Calculated properties

| compound | symmetry | case | method | remark | result |
|---|---|---|---|---|---|
| GeSb2Te4 | R-3m | (0001) biaxial strain, ε = +2.4% | GGA-PBEsol | - | density of states within about 0.2 eV of the Fermi level 0.425 states/eV per atom; energy relative to the unstrained cell 5.992 meV/atom; mean in-plane stress, positive in tension 1.062 GPa |
| CoFe2Ni | Pmmm | uniaxially strained by -1% along [010] | GGA-PBEsol | - | density of states within about 0.2 eV of the Fermi level 1.088 states/eV per atom; mean Fermi velocity 2.793 10⁵ m/s; spin polarisation near the Fermi level -42.37 %; largest spin moment on one atom 2.521 μB |
| HfN2W | P-6m2 | - | GGA-PBEsol | - | density of states within about 0.2 eV of the Fermi level 0.187 states/eV per atom; mean Fermi velocity 2.846 10⁵ m/s |
| PdPtSi4Ti2 | Pm | - | rVV10 | - | density of states within about 0.2 eV of the Fermi level 0.412 states/eV per atom |
| ReVZr | Imma | - | DFT-LDA | - | density of states within about 0.2 eV of the Fermi level 0.615 states/eV per atom |
| ZrAs | Fm-3m | +1.5% biaxial strain in the (001) plane, other dimensions held | r²SCAN | - | density of states within about 0.2 eV of the Fermi level 0.518 states/eV per atom; mean Fermi velocity 7.224 10⁵ m/s |
| CuNb | Pm-3m | - | LAK | doubtful | density of states within about 0.2 eV of the Fermi level 0.532 states/eV per atom |
| AlBaPt | P-6m2 | - | LAK | - | density of states within about 0.2 eV of the Fermi level 0.880 states/eV per atom |
| O3PV | P4mm | under 5 GPa | GGA-PBEsol | doubtful | density of states within about 0.2 eV of the Fermi level 0.393 states/eV per atom; largest spin moment on one atom 1.118 μB |
| NbSi4Ti2Zr | Pmmm | - | DFT-LDA | - | density of states within about 0.2 eV of the Fermi level 0.566 states/eV per atom |
| Au2In | Amm2 | (001) biaxial strain, ε = +1.5% | optB88-vdW | - | density of states within about 0.2 eV of the Fermi level 0.281 states/eV per atom |
| Sn3Ge2Si | Cm | - | r²SCAN | - | density of states within about 0.2 eV of the Fermi level 0.034 states/eV per atom |
| Nb | Fm-3m | - | GGA-PBEsol | - | density of states within about 0.2 eV of the Fermi level 1.500 states/eV per atom; mean Fermi velocity 5.011 10⁵ m/s |
| BiCdFHg | P-6m2 | - | DFT-LDA | - | density of states within about 0.2 eV of the Fermi level 0.239 states/eV per atom; mean Fermi velocity 6.217 10⁵ m/s |
| B1 CTi | - | - | rSCAN | - | density of states within about 0.2 eV of the Fermi level 0.129 states/eV per atom |
| Sn | Imma | (001) biaxial strain, ε = -4.5% | GGA-PBEsol | - | density of states within about 0.2 eV of the Fermi level 0.423 states/eV per atom; mean Fermi velocity 12.91 10⁵ m/s; mean in-plane stress, positive in tension -5.524 GPa |